First-principles data

At the r2SCAN level, the (011) face of Cu6PtO8 (copper platinum oxide) (space group Pmmm) shows a surface energy σ of 0.89 J/m2.

At the r2SCAN+rVV10 level, the (210) face of AsFNb2O7Sn (space group Pc) shows a surface energy σ of 0.90 J/m2.